{"formula": "ZnRh2Ti", "sg": "Fm-3m", "xc": "PBEsol", "electron-phonon coupling constant λ": 0.071, "electrons' mean free path at 300 K [nm]": 33.86}
{"formula": "AlB2-type TiB2", "sg": "P6/mmm", "xc": "PBEsol", "electron-phonon coupling constant λ": 0.116, "electrons' mean free path at 300 K [nm]": 40.65}